Computed values

Formula	Symmetry	Case	Theory	Remark	CBM effective mass [m₀]
LiBiZr2Se6	Pmm2	at 0.5 GPa	PBEsol	doubtful	0.57